Computed values

the gas-phase reaction SnH3Et → SnH4 + C2H4
functional: transition-state theory on ωB97M-V//PBE0-D3(BJ)
remark: not checked against measurements
log10 k∞ (s⁻¹) at 200 °C: -26.0
log10 k∞ (s⁻¹) at 300 °C: -19.1
log10 k∞ (s⁻¹) at 400 °C: -14.3

Ru (P63/mmc), Pt substituting for Ru at the basal ⟨a⟩ edge dislocation, Burgers vector b = 1/3⟨11-20⟩, dislocation line ∥ ⟨1-100⟩, glide plane (0001), defect spacing along the line 9.3 Å
functional: PBEsol
d_NN(Pt) in the bulk: 2.66 Å
q_Löwdin(Pt), bulk: 0.37 e

Σ77 (645)[11-2] symmetric tilt grain boundary in fcc Rh
functional: PBEsol + Landauer transport
remark: the same calculation in r2SCAN missed its lab check
ASR (area-specific resistance): 0.327 fΩ m²
mean electron reflectivity: 42.0 %
ballistic Landauer conductance per unit area: 1.287 ×10¹⁵ S/m²

aqueous conversion of [BiF4(H2O)]⁻ (square pyramidal, singlet) to [BiF4]⁻ (seesaw, singlet), liquid water as the balancing species
functional: ωB97M-V/SMD//B3LYP-D4 with 12 explicit outer waters and a learned potential's vibrations
remark: not checked against measurements; unsure by about 10 kJ/mol
standard Gibbs energy change at 25 °C: 8.0 kJ mol⁻¹